Computed values

(0 0 1) CaNiP2O7 surface (P-1), terminated by a half-occupied layer of O, with a half-occupied layer of O and Ca beneath, from the bulk band edges; r2SCAN+U; electron affinity χ: 4.29 eV